Computed values

formula & space group & case & theory & result & experiment \\
\hline
barium nitride (Ba$_{3}$N$_{2}$) & Ia$\bar{3}$ & spin-restricted & DFT-r2SCAN & ρ$_{calc}$ 5.30 g/cm³; cohesive energy (E$_{coh}$) 3.65 eV/atom & Ba3N2 (phase not stated): density 4.783 g/cm³ (298 K) \\
Pt-Cu compound Pt$_{4}$Cu$_{5}$ & I4/mmm & - & DFT-r2SCAN & ρ$_{calc}$ 15.13 g/cm³; energy above the lowest-energy combination of other phases 75 meV/atom; cohesive energy (E$_{coh}$) 4.79 eV/atom; Fermi-level density of states 0.61 per eV per atom & - \\